crystal & space group & theory & formation enthalpy [eV per atom] \\
\hline
platinum digermanide & Pnnm & r²SCAN & -0.33 \\